adsorbate-free W(110), surface W atom (bonded to 10 W, and to B of the adsorbate; level with the adsorbate-free surface's top heavy atom) beside the adsorbed product of the step BH3 → BH2* + H*, adsorption density 0.88 nm⁻² by r²SCAN ΔSCF on r²SCAN+rVV10 geometries (remark: its lab check passed, but had no case like this; the product may have lower forms) → core-level W 4f7/2 binding energy (from the Fermi level, calibrated to one measured line) 31.22 eV, core-level W 4f7/2 binding-energy shift (relative to the substrate's own line) -0.17 eV, initial-state part of the W 4f7/2 shift (relative to the substrate's own line) -0.02 eV, final-state (screening) part of the W 4f7/2 shift (relative to the substrate's own line) -0.15 eV